Simulation summary

## Na4SeSO8 (F222), neutral Na vacancy (site 2 of 2), 28-atom cell
DFT-PBEsol results
calculated max. energy gap near E_F: 3.994 eV
calculated highest occupied to lowest unoccupied eigenvalue gap: 0.000 eV

## monoclinic ordered Mg₀.₆Zn₀.₄O (#12)
DFT-PBE results
calculated max. energy gap near E_F: 2.845 eV
calculated highest occupied to lowest unoccupied eigenvalue gap: 2.845 eV